Calculated properties

Fr5CuO2Po in P4/mmm | r2SCAN+rVV10 (remark: doubtful: the gap is so narrow that the bands may be inverted) | direction-averaged hole mass m_h (harmonic mean): 2.133 mₑ
KLi2F3 in Immm, No. 71 | DD-RSH-CAM | theoretical min. direct gap: 13.88 eV